conversion of surface-bound cyclo[C(CHCH2)CCCHCH] to cyclo[C(CHCH)CCCHCH] by O adatoms, with OH* as co-product, on Ru(10-15); rev-vdW-DF2 (remark: this method missed its lab check); transition-state energy relative to the separately adsorbed reactants 1.35 eV
the reaction Mo(CH2CHCHCH2)2* + O* → Mo(CH2CHCHCH2)(CH2CHCCH2)* + OH* on Mo(110); r2SCAN+rVV10//rev-vdW-DF2 (remark: the same calculation in rev-vdW-DF2 missed its lab check; the barrier may be far too high, as the path may not begin at the reactant's lowest pose); transition-state energy relative to the separately adsorbed reactants 1.81 eV